We ran PET-OMat-S (machine-learned potential) on SnGe11 [C222] and found that its Voigt–Reuss–Hill shear modulus is 37.48 GPa, its VRH Young's modulus is 90.89 GPa, its Poisson's ratio (Hill) is 0.213, its hardness (Vickers, empirical estimate) is 5.659 GPa, its v_L (polycrystal) is 4.494 km/s and its polycrystalline transverse sound velocity is 2.715 km/s.

We ran r²SCAN on PtPd8 [I4/mmm] and found that its mean density of states in a window of roughly ±0.2 eV centred on E_F is 2.002 states/eV per atom.

We ran r²SCAN on GaBPAs [Pmm2] and found that its CBM effective mass is 0.27 m0.

We ran RS-DDH on C2H4O2SSe [Pc] and found that its calculated VBM–CBM gap is 5.63 eV.

When HfCrAl6 [P4/mmm] is calculated with r²SCAN (remark: doubtful), the lowest optical-branch frequency at the BZ center (negative for an imaginary mode) is 135.0 1/cm.

We ran GGA-PBEsol on Mg5S3Te2 [Immm] and found that its Debye temperature Θ_D from the average sound velocity is 399.6 K.

When HMnOI [Pmc21] (-2% biaxial strain in the (010) plane) is calculated with GGA-PBEsol, the V/N is 15.5 Å³/atom.

When NiRuF6 [P312] is calculated with HSE, the net spin moment is 0.50 Bohr magnetons per atom.

We ran r2SCAN+rVV10 on Pb2SnS3 [Amm2] and found that its calculated direct band gap is 0.904 eV.

We ran SevenNet-l3i5 (machine-learned potential) on Ti3SiC [Pm-3m] and found that its bulk modulus B is 157 GPa.

When C16H10ZnN4S4 [C2] (+2% biaxial strain in the (010) plane) is calculated with rVV10, the V/N is 12.1 Å³/atom.

When TiAl2 [Cmmm] (+0.75% biaxial strain in the (100) plane) is calculated with GGA-PBEsol, the mean density of states in a window of roughly ±0.2 eV centred on E_F is 0.441 states/eV per atom, the elastic strain energy is 1.237 meV per atom and the average of the two in-plane principal stresses (tension taken as positive) is 1.670 GPa.